Simulation summary

1. OsAl [Pm-3m], free-standing 3.15 nm thick (100) film, 21 atomic layers, both faces Al-terminated, 300 K, current along [010], by projection on atomic spheres: r2SCAN percentage of ballistic conductance due to states more than 75% localized within 5 Å of the surface 2 %